First-principles data

formula; case; theory; remark; result
amorphous Ga-Zn mixed oxide with a molar Ga-to-Zn ratio of 5:1; O atom (bonded to 2 Ga and 1 Zn at 1.83 to 1.98 Å), defect-free, quenched sample 5; r2SCAN meta-GGA; "such values missed their lab check; a learned potential made the glass"; "¹⁷O QCC (C_Q) 5.48 MHz; quadrupolar asymmetry parameter ηQ 0.55"
amorphous phase of In-Ga-Zn-O with 3:2:1 cation stoichiometry; "O atom (bonded to 3 In and 1 Ga; 2.79 Å from the defect) at an O vacancy holding one H (charge +1; as H on metal; the missing O was bonded to 2 In and 1 Ga; nearest metals In at 1.9 Å, In at 2.1 Å, Ga at 2.7 Å, Ga at 3.1 Å and Ga at 3.4 Å)"; LAK on r2SCAN geometries; "such values missed their lab check; a learned potential made the glass"; ¹⁷O QCC (C_Q) -1.46 MHz
amorphous Ga-Zn mixed oxide with a molar Ga-to-Zn ratio of 1:2; "O atom (bonded to 1 Ga and 3 Zn; 3.82 Å from the defect) at an O vacancy (charge +2; the missing O was bonded to 1 Ga and 3 Zn; nearest metals Zn at 2.1 Å, Zn at 2.3 Å, Zn at 2.5 Å, Ga at 3.1 Å and Zn at 3.3 Å)"; r2SCAN meta-GGA; "such values missed their lab check; a learned potential made the glass; includes a lasting rearrangement of the glass"; "¹⁷O QCC (C_Q) 1.47 MHz; quadrupolar asymmetry parameter ηQ 0.46"
amorphous InGaZnO4; "O atom (neighbours Ga at 1.86 Å (which has 5 O), Ga at 2.01 Å (5 O), In at 2.11 Å (5 O); H at 2.21 Å; 2.21 Å from the defect) at an O vacancy with one H 2.6 Å away (charge -1; as H on metal; the missing O was bonded to 1 In, 1 Ga and 1 Zn; the metals nearest to the vacant site are In at 1.5 Å, Ga at 1.6 Å, Ga at 2.6 Å, Ga at 3.5 Å and Ga at 3.6 Å)"; HSE06 on r2SCAN geometries; "such values missed their lab check; a learned potential made the glass; the structure isn't a minimum in HSE06; metals trap two of the electrons, and in HSE06 such forms are almost never as stable as charge +1; the sign means little, as η is near 1"; "¹⁷O QCC (C_Q) -2.95 MHz; quadrupolar asymmetry parameter ηQ 0.94"